DFT results

According to DFT-HSE06, interstitial Rh in zinc-blende GaAs in F-43m (net spin 1 μB at charge 0 and 0 μB at charge -1) (remark: one vibration describes it poorly; such values missed their lab check) has a Huang–Rhys factor S for relaxation in charge state 0 from the geometry of charge state -1 of 42, an accepting-mode phonon energy ħΩ for charge state 0, along the 0/-1 configuration coordinate of 9 meV, a Huang–Rhys factor S for relaxation in charge state -1 from the geometry of charge state 0 of 53 and an accepting-mode phonon energy ħΩ for charge state -1, along the 0/-1 configuration coordinate of 9 meV.
At the DFT-r2SCAN level, the As_Si–Cl_i complex in diamond cubic Si (net spin 1 μB at charge +1 and 0 μB at charge 0, in a metastable form at charge 0) (remark: one charge is never the lowest (negative U); one vibration describes it poorly; such values missed their lab check) shows a Huang–Rhys factor S for relaxation in charge state +1 from the geometry of charge state 0 of 16, an accepting-mode phonon energy ħΩ for charge state +1, along the +1/0 configuration coordinate of 17 meV, a Huang–Rhys factor S for relaxation in charge state 0 from the geometry of charge state +1 of 8.6, an accepting-mode phonon energy ħΩ for charge state 0, along the +1/0 configuration coordinate of 16 meV, an emission linewidth at 0 K for electron capture by the +1 charge state of 0.02 eV and an emission FWHM at 0 K for hole capture in charge state 0 of 0.05 eV.